- polar orthorhombic (Pca21) HfO2, (111) film at 0% biaxial strain, single domain, axis 1 the long one and 3 along the polarization as counted from fluorite: PBEsol (remark: not checked against measurements) elastic constant C44 92 GPa, elastic constant C55 93 GPa, elastic constant C66 135 GPa
- adsorbate-free Si$_{0.75}$Ge$_{0.25}$(001)-(2×1), reaction Si2H6(g) → Si2H5* + H* (dissociative adsorption) at the two atoms of one dimer (bare Si and bare Si), A = 2.41 nm² per surface cell: transition-state theory on rev-vdW-DF2//r2SCAN+rVV10 (remark: r2SCAN+rVV10 missed its lab check on barriers; one random arrangement of the alloy) log10 of the rate of crossing the barrier in s⁻¹ (from the gas at 1 Torr, per free site, 400 °C) 3.0, log10 of the rate of crossing the barrier in s⁻¹ (from the gas at 1 Torr, per free site, 600 °C) 2.6, log10 of the rate of crossing the barrier in s⁻¹ (from the gas at 1 Torr, per free site, 800 °C) 2.4, log10 of the rate of crossing the barrier in s⁻¹ (from the gas at 1 Torr, per free site, 1000 °C) 2.3, log10 of the rate constant of crossing the barrier in s⁻¹ (from the adsorbed state, 400 °C) 9.7, log10 of the rate constant of crossing the barrier in s⁻¹ (from the adsorbed state, 600 °C) 10.1
- amorphous Si3N4 with 4.3 NH2 and 4.3 NH per nm², TiBr4 adsorbed, 1.16 nm² cell: transition-state theory on optB88-vdW//r2SCAN+rVV10 (remark: not checked against measurements; includes a surface proton's move; one patch of a glass that a learned potential made; the slab has a lower form) Arrhenius activation energy of molecular desorption (250 °C) 1.61 eV, log10 of the rate constant of molecular desorption in s⁻¹ (150 °C) -1.5, log10 of the rate constant of molecular desorption in s⁻¹ (250 °C) 2.2, log10 of the rate constant of molecular desorption in s⁻¹ (350 °C) 4.7, log10 of the rate constant of molecular desorption in s⁻¹ (450 °C) 6.4
- diffusion of the Al self-interstitial along the coincidence interface of Al3Sc(111) with Ta-terminated WC-type TaN(0001), domain-matched at 1:4 surface unit cells, 0° twist, TaN carrying strains of -1.6% and -1.6%: r2SCAN (remark: this method missed its lab check; an idealized interface) migration barrier (along [10-1]) 0.35 eV, migration barrier (along [-12-1]) 0.35 eV, migration barrier in the easiest direction minus the bulk's 0.28 eV, migration barrier in the easiest direction minus the bulk's, plus the segregation energy -0.77 eV
- product complex of the gas-phase ligand exchange MoO2Cl2 + Al(N(CH3)2)3 → MoO2(N(CH3)2)Cl + Al(N(CH3)2)2Cl, S = 0: ωB97M-V//ωB97X-D3(BJ) (remark: not checked against measurements) enthalpy at 298 K relative to the separated reactants -219.2 kJ/mol
- the gas-phase ion-pair formation e⁻ + MoO2FCl → MoO2F⁺ + Cl⁻ + e⁻: PBE0-D3(BJ)//ωB97X-D3(BJ) (remark: not checked against measurements) thermochemical threshold energy at 0 K 10.33 eV
- sinoite (disilicon dinitride oxide), Nb incorporated on the Si sublattice: HSE06 distance from the Nb atom to its nearest neighbour, O (charge +1) 1.84 Å, displacement of the Nb atom from the lattice site (charge +1) 0.11 Å, distance from the Nb atom to its nearest neighbour, O (charge 0) 1.87 Å, displacement of the Nb atom from the lattice site (charge 0) 0.22 Å, distance from the Nb atom to its nearest neighbour, O (charge -1) 1.92 Å, displacement of the Nb atom from the lattice site (charge -1) 0.30 Å
- cadmium telluride (CdTe), H interstitial, charge -1, C2v symmetry, atom: the defect's H, with 2 Cd as neighbours: r2SCAN single-atom (Einstein) wavenumber (stiffest axis, with all other atoms held) 1123 cm-1, single-atom (Einstein) wavenumber (middle axis, with all other atoms held) 886 cm-1, single-atom (Einstein) wavenumber (softest axis, with all other atoms held) 559 cm-1
- the reaction AlH3* → AlH2* + H* on Mo(110): rev-vdW-DF2 (remark: this method missed its lab check) activation barrier from the adsorbed reactant 0.29 eV, energy of the transition state relative to the gas-phase reactant -2.90 eV
- a C dangling bond (backed by three Si) with added F near the interface of SiO2 on the polar faces of 4H-SiC, 0.9 Å into the 4H-SiC from interface 2, the C face, (000-1), of 4H-SiC against SiO2: r2SCAN (remark: one site in one model; the site was built around H, so may be tight; a lower structure may be missing; not checked against measurements) passivation reaction energy (negative if exothermic) exchanging atoms with F2 molecules (Fermi level at mid-gap of 4H-SiC) -3.04 eV, passivation reaction energy (negative if exothermic) from HF, releasing 1/2 H2 (Fermi level at mid-gap of 4H-SiC) -0.23 eV
- gas-phase ligand exchange Ti(CH3CH(CH3)O)4 + AlH3 → TiH(CH3CH(CH3)O)3 + AlH2(CH3CH(CH3)O): collision-limit rate theory on r2SCAN-D4//ωB97X-D3(BJ) (remark: not checked against measurements; no saddle was found, and the real rate may be far lower; the pair may be trapped as a complex) log10 of an upper bound on the rate constant in cm³ molecule⁻¹ s⁻¹ (100 °C, high-pressure limit) -9.7, log10 of an upper bound on the rate constant in cm³ molecule⁻¹ s⁻¹ (200 °C, high-pressure limit) -9.4, log10 of an upper bound on the rate constant in cm³ molecule⁻¹ s⁻¹ (300 °C, high-pressure limit) -9.3, log10 of an upper bound on the rate constant in cm³ molecule⁻¹ s⁻¹ (400 °C, high-pressure limit) -9.3
- amorphous In-Ga-Zn oxide (In:Ga:Zn = 2:1:2), O atom (bonded to 3 In; 3.43 Å from the defect) at an O vacancy (charge 0; the missing O was bonded to 1 In, 1 Ga and 1 Zn; nearest metals Ga at 1.5 Å, Zn at 1.6 Å, In at 2.2 Å, Zn at 3.3 Å and Zn at 3.4 Å): r2SCAN (remark: such values missed their lab check; a learned potential made the glass) quadrupole coupling C_Q of ¹⁷O 2.59 MHz, field-gradient asymmetry η 0.77
- α-quartz silica in P3$_2$21, no. 154, vanadium incorporated on the Si sublattice, charge-state-specific ground-state geometry: HSE06 (remark: the supercell may bias an open shell's anisotropy; not checked against measurements) lowest principal value of the elastic dipole (positive if it expands the crystal) (charge -1, Fermi level at the valence band top) 0.5 eV, middle principal value of the elastic dipole (positive if it expands the crystal) (charge -1, Fermi level at the valence band top) 2.4 eV, highest principal value of the elastic dipole (positive if it expands the crystal) (charge -1, Fermi level at the valence band top) 6.9 eV
- amorphous Ga-Zn oxide (Ga:Zn = 1:2), Ga atom (neighbours O at 1.83, 1.83, 1.85 and 1.89 Å; nearest metal Zn at 2.84 Å; 3.99 Å from the defect) at an O vacancy (charge +1; the missing O was bonded to 4 Zn; nearest metals Zn at 1.8 Å, Zn at 2.4 Å, Zn at 2.5 Å, Zn at 2.5 Å and Ga at 3.2 Å): r2SCAN (remark: a learned potential made the glass; this form is never the stable one in HSE06) net s spin on the atom (in its PAW sphere) 0.002 electrons, net p spin on the atom (in its PAW sphere) 0.001 electrons, net d spin on the atom (in its PAW sphere) 0.000 electrons
- sapphire (alumina), Cr incorporated on the Al sublattice, neutral charge state, spin magnetic moment 3 μ$_B$: HSE06 distance from Cr to O (the 3 nearest O) 1.93 Å, stretching force constant between Cr and O (the 3 nearest O) 8.7 eV/Å², distance from Cr to O (the 4th to 6th nearest O) 1.98 Å, stretching force constant between Cr and O (the 4th to 6th nearest O) 5.8 eV/Å²
- phosphosilicate glass (P/Si molar ratio 0.125, simulated as Si$_{32}$P$_4$O$_{74}$), one HF molecule: transition-state theory on rev-vdW-DF2 on r2SCAN+rVV10 geometries (remark: not checked against measurements; the glass is a bond-switching model; uncertain by an order of magnitude or more; a real film may be far more permeable; in some cells a lower path may be missing) log10 of the permeability in mol/(m s Pa) (dilute gas, 200 °C, median over 5 cells) -15.4, log10 of the permeability in mol/(m s Pa) (dilute gas, 400 °C, median over 5 cells) -15.1, log10 of the permeability in mol/(m s Pa) (dilute gas, 900 °C, median over 5 cells) -14.8
- the gas-phase reaction Sn(OiPr)2 → Sn(OiPr) + OiPr: ωB97M-V//PBE0-D3(BJ) (remark: not checked against measurements) bond dissociation enthalpy at 298 K 346.7 kJ/mol, Gibbs energy of reaction at 298 K and 1 bar 293 kJ/mol, Gibbs energy of reaction at 500 K and 1 bar 253 kJ/mol, Gibbs energy of reaction at 700 K and 1 bar 214 kJ/mol
- isolated neutral Zr–Mo diatomic system, head-on impact, CM-frame energies, lowest electronic state obtained: scalar-relativistic CCSD(T) (remark: not checked against measurements) distance of closest approach (at 10 eV) 1.508 Å, distance of closest approach (at 30 eV) 1.344 Å, distance of closest approach (at 100 eV) 1.121 Å, distance of closest approach (at 300 eV) 0.905 Å, distance of closest approach (at 1000 eV) 0.661 Å
- hydroxylated wurtzite ZnO(0001) (5.6 bridging OH/nm²), surface O atom (bonded to Zn, and to W of the adsorbate; 0.5 Å above the adsorbate-free surface's top heavy atom) beside the adsorbed product of the step O-H* + WF6 → O-WF5* + HF, areal coverage of 0.92 per square nanometer: r2SCAN ΔSCF on r2SCAN+rVV10 geometries (remark: its lab check passed, but had no case like this; the slab has an unscreened polarization field; the product may have lower forms; less sure, as electrons probably drifted into a level that the hole pulls down) final-state (screening) part of the O 1s shift (relative to the substrate's own line) 0.32 eV
- a free-standing (10-10) film of 8 cation layers cut from wurtzite (P63mc) AlN, bare: r2SCAN+rVV10 (remark: the same calculation in HSE06 missed its lab check; the k-mesh can miss a band edge) ionisation energy (from the bulk band edge, mean of both faces) 6.25 eV
- InGaZnO$_4$ quenched into the amorphous state at 3 K ps⁻¹, H atom (of a hydroxyl; nearest O at 0.970 and 2.15 Å; its O has Zn at 2.13 Å (which has 5 O), In at 2.21 Å (5 O), In at 2.49 Å (6 O)) at interstitial H (charge +1; as a hydroxyl; nearest metals Zn at 2.4 Å, Zn at 2.5 Å, In at 2.6 Å, In at 2.8 Å and Ga at 3.3 Å): r2SCAN (remark: such values missed their lab check, which had only other elements; a learned potential made the glass) quadrupole coupling C_Q of ²H 0.291 MHz, field-gradient asymmetry η 0.02
- clean tungsten (110) surface, reaction Mo(CO)6 → Mo(CO)5* + CO* at a full inhibitor layer of bis(dimethylamino)dimethylsilane (bound by SiMe2(NMe2)2 → SiC4H12N* + C2H6N*; 1.3 per nm²), less one molecule per cell,, 1.48 nm² surface unit cell, gas-phase pressure of 10 Pa: transition-state theory on r2SCAN+rVV10 (remark: not checked against measurements; an unconfirmed saddle; with estimated vibrations) log10 of the prefactor of the reaction from the adsorbed state in s⁻¹ (250 °C) 13.1, log10 of the rate constant of the reaction from the adsorbed state in s⁻¹ (250 °C) 12.6
- a free-standing (010) film of 6 cation layers cut from monoclinic (P21/c) Hf0.5Zr0.5O2, Hf and Zr in alternate planes, with 1 × (3 O replaced by 2 N) on each face per 27 Å² cell: r2SCAN+rVV10 (remark: not checked against measurements) mean bond length of N bound to 4 cations (inside the film) 2.13 Å, mean Bader charge of N bound to 4 cations (inside the film) -1.55 e
- the 180° domain wall on (100) in tetragonal PbTiO3, at +1% biaxial strain across the polar axis: PBEsol (remark: not checked against measurements) wall energy 172.7 mJ/m², barrier for the whole wall to move one step 94.0 mJ/m², change in polarization across the wall 183.4 μC/cm²